Computed values

When UCd2MgO6 [No. 14] is calculated with r²SCAN, the E_form is -2.43 eV/atom.